wurtzite aluminum nitride, platinum-on-aluminum substitution (Pt_{Al}), charge +1, spin 1, about C3v symmetry, nucleus: Al with 4 N at 1.87 to 1.89 Å, 3.18 Å from the atom with the most spin, mean of 6 alike by DD-PBE0 on HSE06 geometries (remark: the isotropic part lacks core polarization) => ²⁷Al isotropic hyperfine coupling constant 2.93 MHz, ²⁷Al anisotropic hyperfine constant b (A∥ = a + 2b) 0.87 MHz
α-Al2O3 in R-3c, Y on Al's site next to a vacancy of O, charge -1, spin 1/2, about C1 symmetry, nucleus: Al with 5 O at 1.82 to 2.05 Å, 2.7 Å from the atom with the most spin by PBEsol on HSE06 geometries (remark: the isotropic part lacks core polarization) => ²⁷Al isotropic hyperfine coupling constant 451 MHz, ²⁷Al anisotropic hyperfine constant b (A∥ = a + 2b) 20.7 MHz